First-principles data

Cd2Hg2S2TeSe (#6), 1 + 1 superlattice
functional: PET-MAD-S 1.6 (machine-learned potential)
cell volume per atom: 28.9 Å3/atom